Compound  Symmetry  System  Method  Result
sphalerite zinc telluride  -  Mn at the Zn position, sublattice concentration 1/16  SevenNet-l3i5 (machine-learned potential)  ΔE<sub>sub</sub> 0.7 eV
MgNiSi  P4/nmm, No. 129  Cu at the Ni position, sublattice concentration 1/8  r²SCAN  length of lattice vector a 3.868 Å; cell length c 6.007 Å; mean distance between the dopant and its 4 nearest neighbours 2.369 Å; change in average atomic volume 0.660 %